First-principles data

MnNi3 (I4/mmm) by r2SCAN -> mass density 8.56 g/cm3, E_hull (compound itself excluded from the hull) 29 meV atom⁻¹, crystal binding energy relative to isolated atoms 4.47 eV atom⁻¹, density of states at the Fermi energy 0.62 per eV per atom
half-Heusler ScPdBi (F-43m) by SCAN -> E_f -1.0 eV atom⁻¹
Ca3MgO4 (Cmmm) by r2SCAN -> shear modulus μ 84 GPa, tensile modulus 205 GPa
Mn2Pd3CuIn2 (R3m) by r2SCAN -> K0 129 GPa
Ag2BeSiS4 (I-4), compare: mixture by BEEF-vdW against the same mixture relaxed again -> ΔE vs. competing-phase mixture (BEEF-vdW) 14 meV atom⁻¹
chalcopyrite BeSnAs2 (I-42d) by diffusion Monte Carlo on cohesion (with LDA's fixed nodes) -> diffusion Monte Carlo cohesive energy 3.42 eV atom⁻¹
Cu3Ga (P63/mmc) by r2SCAN -> E_f -0.1 eV atom⁻¹
Fe5Al3B2 (P4/mbm) by r2SCAN -> atomic volume 11 Å³ per atom
Mg4VO5 (I4/mmm), start: HSE06 by spin-polarised G0W0@HSE06 -> height of the lowest empty d state above the conduction band bottom from one-shot GW on top of HSE06 1.12 eV
WC-type zirconium monotelluride by the RPA on formation and cohesion (on r²SCAN's orbitals) -> RPA atomization energy per atom 5.14 eV atom⁻¹
MnCu3 (Pm-3m), (100) face by r2SCAN -> surface energy 1.6 J m⁻²
CuGa3P2Se2 (P-4m2) by r2SCAN -> computed band gap Eg 0.8 eV
Sr2Sn (Pnma) by HSE06, with r²SCAN's spin-orbit correction -> computed bandgap of the PV cell absorber 0.57 eV
CaPt4Si2 (P42/mnm), (201) face by r2SCAN -> work function Φ 4.3 eV
Nd2Zr3O8Br2 (Pbcn) by HSE06 (remark: 4f levels left out) -> computed band gap Eg 5.0 eV
LaMg2Ni (Cmcm) by r2SCAN -> computed band gap Eg 0.0 eV